| compound | symmetry | system | theory | change in volume [%] |
|---|---|---|---|---|
| tetragonal Li3SbS4 (lithium tetrathioantimonate) | I4/mmm | at 4.5 GPa | DFT (r2SCAN) | -7.456 |
| rhombohedral Sc2GeO4 | R-3m | at 3 GPa | DFT (r2SCAN) | -5.417 |